formula	space group	system	method	remark	result	lab value
BiSeI	Pnma	neutral I vacancy, 24-atom cell, from the pure elements	PBE+D3(BJ)	-	defect formation energy 2.40 eV	-
(11-20)-oriented hexagonal CdTe surface	-	film 11.7 angstroms in thickness	GGA-PBEsol	-	conduction band minimum below the vacuum level 3.91 eV	CdTe (cubic, F-43m): electron affinity 4.28 eV
ordered Si2.5Ge0.5C2	Cm, monoclinic	substitutional bismuth impurity at the silicon site (site 2 of 5), on 1 of 15 sublattice sites	PBE+D3	doubtful: it includes the strain energy of another functional's geometry	energy of substitution 4.59 eV	-
InAlO3	R32, rhombohedral	neutral aluminum vacancy, 40-atom host supercell	GGA-PBE	-	total spin moment per cell 3.001 μ_B; max. atomic spin moment m_s 0.267 μ_B	-
(001)-oriented TiGeSi surface	C2/c, monoclinic	film 6.5 angstroms in thickness	vdW-DF2	doubtful: it includes the strain energy of another functional's geometry	E_surf 1.16 J m⁻²	-
ScGaAl2As4	I4/mmm, tetragonal	substitutional oxygen impurity at the arsenic site (next to 2 Al, 2 Ga and 2 Sc), on 1 of 16 sublattice sites	LAK	doubtful: it includes the strain energy of another functional's geometry	energy of substitution -4.26 eV	-
Ge2SiN4	Cc, monoclinic	substitutional gallium impurity at the germanium site (site 1 of 2), on 1 of 8 sublattice sites	GGA-PBE	-	computed maximum bandgap in the neighbourhood of the Fermi energy 2.362 eV; computed HOMO-LUMO gap 0.000 eV	-
Zr3CN	R3c, rhombohedral	neutral carbon vacancy, 30-atom supercell, referenced to the pure elements	DFT-LDA	doubtful: it includes the strain energy of another functional's geometry	defect formation energy 1.72 eV	-